## ordered PbZr0.5Ti0.5O3 [P4/mmm, no. 123], at 9 GPa
mBJ results
hole mass (harmonic mean over directions): 0.531 m_e

## LuScSi2O7 [C2]
DFT (PBE) results
electron effective mass: 2.36 electron masses

## CaIn [I4/mmm]
PET-OMat-S (machine-learned potential) results
volume: 28.7 Å³ per atom

## RuPtGeSi [Pm, no. 6], on the lattice of PtNiGeSi
DFT (PBEsol) results
density of states within about 0.2 eV of the Fermi level: 0.568 states/eV per atom

## SnPbO2, two-dimensional crystal, +2% uniaxial strain in its plane, at right angles to a shortest lattice vector
DFT (PBE) results
lattice constant a: 4.086 Å
lattice constant b: 7.545 Å
mean distance to the nearest neighbour: 2.232 Å
height between the outermost atoms: 2.462 Å
shortest distance from Sn to its first shell of neighbours: 2.189 Å
longest distance from Sn to its first shell of neighbours: 2.284 Å

## Sn2Au2CuAg [Cmcm, no. 63], +1.2% biaxial strain in the (001) plane
PET-OMat-S (machine-learned potential) results
energy relative to the unstrained cell: 1.898 meV/atom
mean in-plane stress, positive in tension: 1.246 GPa

## CoGe2 [Cmmm, no. 65]
DFT-LDA results
density: 8.132 g/cm³
mean distance to the nearest neighbour: 2.487 Å
lattice constant a: 3.797 Å
lattice constant b: 13.26 Å
lattice constant c: 3.314 Å
mean distance from the Ge site to its first shell of neighbours: 2.801 Å
measured: CoGe2 (face-centered orthorhombic): density = 7.5 g/cm³

## Ti3B2Si [P63/mmc, no. 194], on the lattice of Ti3C2Si
DFT (PBEsol) results
calculated band gap: 0.00 eV

## GaAgAsCl [I212121, no. 24]
DFT (PBE) results
volume: 26.3 Å³ per atom

## Ta2Sc5LuO14 [C2, no. 5], +2.4% biaxial strain in the (001) plane
PET-MAD-S 1.6+D3(BJ) (machine-learned potential) results
volume: 11.9 Å³ per atom

## AlB2N2P [P3m1, no. 156]
r²SCAN+D4 results
density of states within about 0.2 eV of the Fermi level: 0.118 states/eV per atom

## sodalite-type Al6Ca4O13, -2% biaxial strain in the (001) plane
rigid-ion Morse (force field) results
energy relative to the unstrained cell: 3.481 meV/atom
mean in-plane stress, positive in tension: -1.930 GPa